1. Fe2Co3Si (P-3m1): PBEsol elastic constant C13 133.4 GPa, elastic constant C33 400.9 GPa, elastic constant C44 80.47 GPa, largest local magnetic moment (spin contribution) 2.718 μB, ν_VRH 0.315, polycrystalline longitudinal elastic wave velocity v_l 6.484 km/s
2. Hf2H4SeS3 (Cm): HSEsol (remark: doubtful: it includes the strain energy of another functional's geometry) ΔE_mix vs. C2/m HfH2Se2 and C2/m HfH2S2 0.804 meV per atom
3. Sc2AlN (P63/mmc): LDA density of states N(E) averaged over approximately E_F ± 0.2 eV 0.579 states/eV per atom
4. ScAs3Se4Te2 (Cm): r2SCAN+D3(BJ) cell volume per atom 26.1 Å3/atom